According to LAK on r2SCAN geometries, an O atom (bonded to 2 In and 2 Zn at 1.90 to 2.34 Å) in amorphous In-Ga-Zn-O (In:Ga:Zn = 1:1:2) (defect-free, quenched sample 7) (remark: such values missed their lab check; a learned potential made the glass) has a NQCC C_Q for ¹⁷O of 2.20 MHz.